Within r2SCAN+rVV10 with HSE06 band edges, Mg vacancy in Mg4SnSe6 in Cc (site 4a at 0.15 0.38 0.48, in the growth that favours it most) (remark: further charges may be stable) is found to have a formation energy (E<sub>F</sub> = E<sub>g</sub>/2) of 1.08 eV. Hf-site Nb (Nb<sub>Hf</sub>) in CdI2-type hafnium disulphide (in the growth regime where the defect forms most readily) was studied in r2SCAN+rVV10 with HSE06 band edges, where its formation energy (E<sub>F</sub> = E<sub>g</sub>/2) equals 0.74 eV. Within r2SCAN with HSE06 band edges, Al-site Mg (Mg<sub>Al</sub>) in ZnAlON in Pmc2<sub>1</sub> (in equilibrium with the host's decomposition products) (remark: further charges may be stable) is found to have a formation energy (E<sub>F</sub> = E<sub>g</sub>/2) of 1.82 eV. Ba-site K (K<sub>Ba</sub>) in Ba<sub>2</sub>Bi<sub>2</sub>O<sub>7</sub> in Imma (Wyckoff 4c, x = 0.25, y = 0.25, z = 0.25, at equilibrium with the competing phases the host would decompose into) was studied in r2SCAN with HSE06 band edges (remark: further charges may be stable), where its formation energy (E<sub>F</sub> = E<sub>g</sub>/2) equals 1.52 eV. N on O's site in Pb2(SO4)F2 in C2/c (site 8f at 0.09 0.36 0.29, in the growth that favours it most) was studied in r2SCAN with HSE06 band edges, where its formation energy (E<sub>F</sub> = E<sub>g</sub>/2) equals 2.40 eV. Within r2SCAN with HSE06 band edges, interstitial Si (Si<sub>i</sub>) in orthorhombic antiperovskite Ca<sub>3</sub>SiO in Pnma (in the growth regime where the defect forms most readily) is found to have a formation energy (E<sub>F</sub> = E<sub>g</sub>/2) of 2.02 eV. Interstitial Y in tetragonal YNbO4 in I41/a (in the growth that favours it most) was studied in r2SCAN with HSE06 band edges (remark: further charges may be stable), where its formation energy (E<sub>F</sub> = E<sub>g</sub>/2) equals 2.62 eV. Interstitial Se in 3R-MoSe2 in R3m (in the growth that favours it most) was studied in r2SCAN+rVV10 with HSE06 band edges, where its formation energy (E<sub>F</sub> = E<sub>g</sub>/2) equals 3.72 eV. F on Se's site in MgHgZn2Se4 in I-42m (in the growth that favours it most) was studied in r2SCAN+rVV10 with HSE06 band edges, where its formation energy (E<sub>F</sub> = E<sub>g</sub>/2) equals 1.89 eV. A S vacancy defect (Vac<sub>S</sub>) in SrCuScS<sub>3</sub> in Cmcm (8f (0, 0.37, 0.56), growth conditions giving the lowest defect formation energy) was studied in r2SCAN with HSE06 band edges (remark: further charges may be stable), where its formation energy (E<sub>F</sub> = E<sub>g</sub>/2) equals 2.25 eV. A Na vacancy defect (Vac<sub>Na</sub>) in Na<sub>4</sub>Pt<sub>3</sub>TiO<sub>8</sub> in C2/m (4f position, fractional coordinates 0.25, 0.25, 0.5, optimal growth conditions for forming this defect) was studied in r2SCAN with HSE06 band edges (remark: further charges may be stable), where its formation energy (E<sub>F</sub> = E<sub>g</sub>/2) equals 0.41 eV. A H interstitial (H<sub>i</sub>) in Mg<sub>6</sub>ZrO<sub>8</sub> in Fm-3m (in the growth regime where the defect forms most readily) was studied in r2SCAN with HSE06 band edges (remark: The perfect crystal gains by a distortion that a defect or a carrier set off in another calculation, so it is probably unstable at 0 K, and these numbers are for the undistorted form), where its formation energy (E<sub>F</sub> = E<sub>g</sub>/2) equals 0.57 eV. Si-site P (P<sub>Si</sub>) in thortveitite-type lutetium disilicate (in the growth regime where the defect forms most readily) was studied in r2SCAN with HSE06 band edges, where its formation energy (E<sub>F</sub> = E<sub>g</sub>/2) equals 0.12 eV. A H interstitial (H<sub>i</sub>) in SrAu<sub>2</sub>SnSe<sub>4</sub> in I222 (in the growth regime where the defect forms most readily) was studied in r2SCAN+rVV10 with HSE06 band edges, where its formation energy (E<sub>F</sub> = E<sub>g</sub>/2) equals 1.13 eV. Within r2SCAN with HSE06 band edges, interstitial O (O<sub>i</sub>) in delafossite copper scandium oxide in R-3m (in the growth regime where the defect forms most readily) is found to have a formation energy (E<sub>F</sub> = E<sub>g</sub>/2) of 1.07 eV. Within r2SCAN with HSE06 band edges, O vacancy in BiSnSbO6 in P-31c (in the growth that favours it most) (remark: further charges may be stable) is found to have a formation energy (E<sub>F</sub> = E<sub>g</sub>/2) of 1.64 eV.